According to PBE, trigonal B3PAsSb (space group P3m1, No. 156) has a static k value of 10.7. According to PET-OMat-S (machine-learned potential), tetragonal LaAgSb2 (space group P4/nmm, No. 129) has a VRH shear modulus G of 32.33 GPa, a Young's modulus E in the Hill approximation of 81.85 GPa, an elastic constant C11 of 105.0 GPa, an elastic constant C12 of 44.96 GPa, an elastic constant C13 of 38.83 GPa and an elastic constant C33 of 77.14 GPa. According to PBEsol, Ag3VO4 (space group I-42m) has a m_h* (harmonic average over directions) of 1.414 m₀. According to rSCAN, GeSi3C6 (space group Cm) (+1% biaxial strain in the (001) plane) has an electronic density of states near the Fermi level (within about 0.2 eV) of 0.147 states/eV per atom.